{"compound": "RbNp2Cl7", "space_group": "Cmmm", "method": "r2SCAN+rVV10", "unsigned on-site spin magnetic moment (Np, w/ SOC) [Bohr magnetons]": 3.54, "net spin moment with SOC [μB per formula unit]": 7.74}
{"compound": "CaLa2Al", "space_group": "No. 123", "method": "r²SCAN", "N_3d(EF) of Ca in states/(eV·Ca atom)": 0.50, "N_5d(EF) of La in states/(eV·La atom)": 1.09, "N_4f(EF) of La in states/(eV·La atom)": 0.079, "N_3p(EF) of Al in states/(eV·Al atom)": 0.31}
{"compound": "CePN3", "space_group": "No. 63", "method": "r²SCAN", "Ce 5d orbital occupancy per atom": 1.6, "occupied Ce 5d band centre relative to the VBM [eV]": -2.83, "Ce 4f orbital occupancy per atom": 0.9, "occupied Ce 4f band centre relative to the VBM [eV]": -1.05, "P 3p orbital occupancy per atom": 1.2, "occupied P 3p band centre relative to the VBM [eV]": -5.66}
{"compound": "ScAg3Zn4", "space_group": "No. 123", "method": "r²SCAN", "mean atoms-in-molecules (AIM) basin volume for Sc [Å3]": 11.6, "mean atoms-in-molecules (AIM) basin volume for Ag [Å3]": 18.9, "mean atoms-in-molecules (AIM) basin volume for Zn [Å3]": 15.3}
{"compound": "C16H12N2S2", "space_group": "P21/m", "method": "r2SCAN+rVV10", "m*_DOS (electrons) [m0]": 5.2, "Nc at room temperature [cm^-3]": 3e+20, "energy offset of the second conduction band from the first [eV]": 0.00, "hole effective mass mh* [m0]": 2.6, "density of states effective mass of holes [m0]": 2.8, "300 K effective density of valence-band states NV [cm^-3]": 1.2e+20}
{"compound": "Na2HgZrSe4", "space_group": "No. 10", "method": "r2SCAN+rVV10", "formation energy relative to the convex hull [meV/atom]": 72, "atomisation energy per atom [eV/atom]": 3.62, "density [g/cm^3]": 5.65, "DFT+SOC formation energy [eV/atom]": -1.148}
{"compound": "Sr4NiRh2C5", "space_group": "C2/m", "method": "r²SCAN", "optical dielectric constant (real part, 633 nm)": 4.3, "imaginary dielectric function ε2(633 nm)": 6.4}
{"compound": "BaEr2ZnO5", "space_group": "No. 62", "method": "r2SCAN shifted to the HSE06 gap", "zero-frequency electronic refractive index": 1.98, "ion-clamped dielectric constant": 3.92, "real part of the complex refractive index at 589 nm": 2.01, "static electronic birefringence": 0.015, "refractive-index anisotropy at 589 nm": 0.016, "Abbe value": 44}
{"compound": "NaTlCo2Cl8", "space_group": "P-1", "method": "r2SCAN+U+rVV10", "net magnetization [Bohr magnetons per atom]": 0.00}
{"compound": "MgNbNi6", "space_group": "No. 123", "method": "r²SCAN", "worst-axis ρ0λ [×10⁻¹⁶ Ω m²]": 37.6, "current spin polarisation P [%]": -8}
{"compound": "ordered Mg0.625Zn0.375", "space_group": "No. 139", "method": "r²SCAN", "formation energy [eV/atom]": -0.04}
{"compound": "K2Ti8O17", "space_group": "No. 12", "method": "r²SCAN", "closest Ti–O contact distance [Å]": 1.76, "closest K–O contact distance [Å]": 2.67}
{"compound": "YPtAl", "space_group": "No. 11", "method": "r²SCAN", "worst-axis ρ0λ [×10⁻¹⁶ Ω m²]": 47.3}
{"compound": "Ca2InGe", "space_group": "No. 11", "method": "r²SCAN", "volume per atom [Å³ per atom]": 27.9}
{"compound": "SrPtCuAs2", "space_group": "P4/nmm", "method": "r²SCAN", "⟨q_Bader⟩(Sr) [e]": 1.44, "⟨q_Bader⟩(Pt) [e]": -0.79, "⟨q_Bader⟩(Cu) [e]": 0.09, "⟨q_Bader⟩(As) [e]": -0.37}
{"compound": "MgPtAl5", "space_group": "No. 123", "method": "r²SCAN", "colour parameter L*": 89, "a*": -3, "CIELAB b* (+ yellow, − blue)": 2, "CIELAB chroma C*": 3}